First-principles data

crystal & system & theory & remark & result \\
\hline
clean (110) surface of Mo & reaction F* + SiMe3* → SiMe3F (ligand's removal by a reducing agent's fragment; following SiMe3F → SiMe3* + F*; the grafted Si is bonded to three Mo of the surface), periodic surface cell, 1.12 nm² & r2SCAN+rVV10 & not checked against measurements & E_rxn to fully separated products 1.41 eV; pre-desorption reaction energy (to adsorbed products) 0.72 eV; desorption energy of the gaseous product 0.69 eV \\
scission of a ring bond in cyclo[CCCHCHCHCH]*, yielding CCHCHCHCHC*, on Ru(0001) & - & optB88-vdW//rev-vdW-DF2 & not checked against measurements & energy of reaction with all species adsorbed separately -0.72 eV \\
SiCl2CH2CHCH2* dissociation to CH2CHCH2* + SiCl2* on NiSi2(111)-Si & - & optB88-vdW//rev-vdW-DF2 & not checked against measurements & energy of reaction with all species adsorbed separately 0.55 eV \\
AlN(0001) surface with three quarters of its outermost Al atoms capped by NH2 and the remainder by NH3 & etch step *Al + *NH2 + HCl(g) → *Al-Cl + NH3(g) (HCl turning NH2 into NH3), supercell cross-section 1.00 nm² & rev-vdW-DF2//r2SCAN+rVV10 & not checked against measurements; other bonds change too; the polar slab has an unscreened field & overall reaction energy (isolated reactants to isolated products) 0.95 eV \\